First-principles data

We ran rMS-RPBEl on Be2TeO in P-4m2 (remark: doubtful: the cell and its end members may not have kept one structure) and found that its ΔH_mix relative to BeTe (F-43m) and BeO (F-43m) is 695.7 meV atom⁻¹.

When Be4Te3O in P-43m is calculated with LDA (remark: doubtful: it includes the strain energy of another functional's geometry), the ΔH_mix relative to BeTe (F-43m) and BeO (F-43m) is 382.3 meV atom⁻¹.